When Sc2Fe3Si5 [P4/mnc] is calculated with r2SCAN, the nearest neighbours (Fe–Si) is 2.27 Å and the nearest neighbours (Sc–Si) is 2.64 Å.

We ran r2SCAN+U on NiNp3O10 [P-1] and found that its nearest neighbours (Np–O) is 1.81 Å and its nearest neighbours (Ni–O) is 1.99 Å.

When RbSrInBr₆ [P3̄1c] is calculated with r2SCAN+rVV10, the nearest neighbours (In–Br) is 2.70 Å, the nearest neighbours (Sr–Br) is 3.04 Å and the nearest neighbours (Rb–Br) is 3.36 Å.

We ran r2SCAN on Ca₂GaRhO₆ [P2₁/c] and found that its nearest neighbours (Rh–O) is 1.95 Å, its nearest neighbours (Ga–O) is 1.96 Å and its nearest neighbours (Ca–O) is 2.30 Å.

We ran r2SCAN on TaPt₁₄Cu [P4/mmm] and found that its nearest neighbours (Pt–Cu) is 2.74 Å, its nearest neighbours (Pt–Pt) is 2.74 Å and its nearest neighbours (Ta–Pt) is 2.74 Å.

When Rb₂KNpF₆ [P2₁/c] is calculated with r2SCAN, the nearest neighbours (Np–F) is 2.31 Å, the nearest neighbours (K–F) is 2.60 Å and the nearest neighbours (Rb–F) is 2.80 Å.

When ZrCu6Zn6 [Immm] is calculated with r2SCAN, the nearest neighbours (Cu–Cu) is 2.42 Å, the nearest neighbours (Cu–Zn) is 2.47 Å and the nearest neighbours (Zr–Zn) is 2.90 Å.

When CoRhSn₄ [I4/mcm] is calculated with r2SCAN, the nearest neighbours (Rh–Sn) is 2.78 Å and the nearest neighbours (Co–Sn) is 2.83 Å.

We ran r2SCAN+rVV10 on Zn2P2S6 [C2/m] and found that its nearest neighbours (P–S) is 2.03 Å and its nearest neighbours (Zn–S) is 2.55 Å.

We ran r2SCAN+U on Ba2CuZnMn2F14 [C2/c] and found that its nearest neighbours (Mn–F) is 1.83 Å, its nearest neighbours (Cu–F) is 1.89 Å, its nearest neighbours (Zn–F) is 2.04 Å and its nearest neighbours (Ba–F) is 2.64 Å.

We ran r2SCAN on Sc₄SiCSb [Cmcm] and found that its nearest neighbours (Sc–C) is 2.19 Å, its nearest neighbours (Sc–Si) is 2.87 Å and its nearest neighbours (Sc–Sb) is 2.89 Å.

We ran r2SCAN on CsTlCeF₆ [P312] and found that its nearest neighbours (Ce–F) is 2.17 Å, its nearest neighbours (Tl–F) is 2.77 Å and its nearest neighbours (Cs–F) is 3.03 Å.

When C₅H₁₃ClN₂O [P2₁] is calculated with r2SCAN+rVV10, the nearest neighbours (H–N) is 1.01 Å, the nearest neighbours (C–H) is 1.09 Å, the nearest neighbours (C–O) is 1.24 Å and the nearest neighbours (H–Cl) is 2.16 Å.

When C₁₆H₁₃N₃O₂ [P1̄] is calculated with r2SCAN+rVV10, the nearest neighbours (C–H) is 1.08 Å, the nearest neighbours (O–N) is 1.23 Å, the nearest neighbours (C–N) is 1.28 Å and the nearest neighbours (C–C) is 1.39 Å.

When TlAgZrTe₃ [P2₁/m] is calculated with r2SCAN+rVV10, the nearest neighbours (Ag–Te) is 2.77 Å, the nearest neighbours (Zr–Te) is 2.84 Å and the nearest neighbours (Tl–Te) is 3.41 Å.

We ran r2SCAN on Nd₃Ga [Pm3̄m] and found that its nearest neighbours (Nd–Ga) is 3.43 Å and its nearest neighbours (Nd–Nd) is 3.43 Å.

When Zr₂Ni₃AuAl₂ [P3m1] is calculated with r2SCAN, the nearest neighbours (Ni–Al) is 2.45 Å, the nearest neighbours (Zr–Ni) is 2.59 Å and the nearest neighbours (Au–Al) is 2.60 Å.

We ran r2SCAN+rVV10 on C₁₈H₃₀N₁₂NiO₈S₆ [P1̄] and found that its nearest neighbours (O–H) is 0.97 Å, its nearest neighbours (N–H) is 1.01 Å, its nearest neighbours (C–H) is 1.08 Å, its nearest neighbours (C–N) is 1.29 Å, its nearest neighbours (C–C) is 1.38 Å and its nearest neighbours (O–S) is 1.46 Å.

When Rh4Ga3Si [I4/mmm] is calculated with r2SCAN, the nearest neighbours (Rh–Ga) is 2.54 Å and the nearest neighbours (Rh–Si) is 2.54 Å.

When BaPbCl₄ [P4/mmm] is calculated with r2SCAN+rVV10, the nearest neighbours (Pb–Cl) is 3.04 Å and the nearest neighbours (Ba–Cl) is 3.13 Å.

When FeRu4Ir3 [Pmn21] is calculated with r2SCAN, the nearest neighbours (Ru–Ir) is 2.64 Å, the nearest neighbours (Ru–Ru) is 2.64 Å and the nearest neighbours (Fe–Ir) is 2.65 Å.

When TaMn₃Rh₄ [P4/mmm] is calculated with r2SCAN, the nearest neighbours (Mn–Rh) is 2.66 Å and the nearest neighbours (Ta–Rh) is 2.66 Å.

We ran r2SCAN on Ni₁₂ZnSi₃ [P4/mmm] and found that its nearest neighbours (Ni–Si) is 2.41 Å, its nearest neighbours (Ni–Ni) is 2.44 Å and its nearest neighbours (Ni–Zn) is 2.46 Å.

When GdSI [Pmmn] is calculated with r2SCAN+rVV10, the nearest neighbours (Gd–S) is 2.74 Å and the nearest neighbours (Gd–I) is 3.06 Å.

We ran r2SCAN on TiCoCuSn [F4̄3m] and found that its nearest neighbours (Co–Sn) is 2.65 Å, its nearest neighbours (Ti–Co) is 2.65 Å and its nearest neighbours (Ti–Cu) is 2.65 Å.

When Gd₁₀C₄Cl₁₇ [P1̄] is calculated with r2SCAN+rVV10, the nearest neighbours (C–C) is 1.43 Å, the nearest neighbours (Gd–C) is 2.20 Å and the nearest neighbours (Gd–Cl) is 2.64 Å.

We ran r2SCAN+rVV10 on Cs₂ThAt₆ [Fm3̄m] and found that its nearest neighbours (Th–At) is 3.15 Å and its nearest neighbours (Cs–At) is 4.32 Å.

We ran r2SCAN on Cm₂Ge₂O₇ [P1] and found that its nearest neighbours (Ge–O) is 1.71 Å and its nearest neighbours (Cm–O) is 2.28 Å.

When HfNiIrGa [F4̄3m] is calculated with r2SCAN, the nearest neighbours (Hf–Ir) is 2.68 Å, the nearest neighbours (Hf–Ni) is 2.68 Å and the nearest neighbours (Ni–Ga) is 2.68 Å.

We ran r2SCAN+rVV10 on YMnInSe₃ [P2₁/m] and found that its nearest neighbours (Mn–Se) is 2.50 Å, its nearest neighbours (Y–Se) is 2.80 Å and its nearest neighbours (In–Se) is 3.11 Å.

When LaPt₄Sn₂ [I4/mcm] is calculated with r2SCAN, the nearest neighbours (Pt–Sn) is 2.67 Å and the nearest neighbours (La–Pt) is 3.16 Å.

When HfZrTa₂Sn₂ [I4mm] is calculated with r2SCAN, the nearest neighbours (Ta–Ta) is 2.87 Å, the nearest neighbours (Hf–Sn) is 2.90 Å and the nearest neighbours (Zr–Sn) is 2.91 Å.